Computed values

r²SCAN+SOC run on YScTeO6 in P-31c, trigonal, positive charge carriers (holes) (remark: The holes are so heavy that they may hop rather than move in bands, which the calculation assumes) finished: Seebeck coefficient (1e+18 cm⁻³ doping, 600 K) = 870 μV K⁻¹, Seebeck coefficient (1e+19 cm⁻³ doping, 600 K) = 671 μV K⁻¹, Seebeck coefficient (1e+20 cm⁻³ doping, 600 K) = 473 μV K⁻¹, Seebeck coefficient (1e+21 cm⁻³ doping, 600 K) = 275 μV K⁻¹
r2SCAN run on MgHfWO6 in P42nm, at 300 K finished: percentage ratio of third-order to harmonic forces under classical thermal sampling = 14, percentage of the inverse lifetime of heat-carrying phonons due to four-phonon collisions = 9, percent of lattice heat conduction due to interband phonon tunneling = 8
HSE06+SOC run on MgIn2Se4 in R-3m, rhombohedral, positive charge carriers (holes) finished: Seebeck coefficient (1e+18 cm⁻³ doping, 600 K) = 664 μV K⁻¹, Seebeck coefficient (1e+19 cm⁻³ doping, 600 K) = 466 μV K⁻¹, Seebeck coefficient (1e+20 cm⁻³ doping, 600 K) = 280 μV K⁻¹, Seebeck coefficient (1e+21 cm⁻³ doping, 600 K) = 135 μV K⁻¹
r²SCAN+rVV10 run on Sr4OBr6 in P6_3mc, hexagonal, temp. 600 K finished: phononic part of the thermal conductivity = 0.53 W/(m K), monoisotopic lattice thermal conductivity = 0.53 W/(m K), κL at 100 nm grain size = 0.50 W/(m K), lattice contribution to the thermal diffusivity = 0.37 mm²/s, CV per unit volume = 1.43 MJ/(m³ K), anharmonic phonon linewidth as a percentage of phonon frequency (weighted by heat capacity) = 7.6
r2SCAN run on B2CS in I-42d, tetragonal finished: static dielectric constant ε0 = 8.9
r²SCAN+U run on BiMnWO6 in Cc, monoclinic, temp. 600 K finished: lattice thermal conductivity along the a axis = 1.6 W/(m K), κph ∥ b = 1.4 W/(m K), lattice thermal conductivity along the c axis = 1.1 W/(m K)
r2SCAN run on MoMn2P12 in C2/c, monoclinic, temp. 600 K finished: percentage ratio of third-order to harmonic forces under classical thermal sampling = 17, percentage of the inverse lifetime of heat-carrying phonons due to four-phonon collisions = 5, percent of lattice heat conduction due to interband phonon tunneling = 4
r2SCAN run on KAuF4 in I4/mcm, tetragonal finished: ε_inf = 2.28, ionic dielectric constant ε_ion = 1.93, index of refraction (n) = 1.51, birefringence = 0.043, normal-incidence reflectance below the band gap = 0.041, αe = 7.31 Å³ per formula unit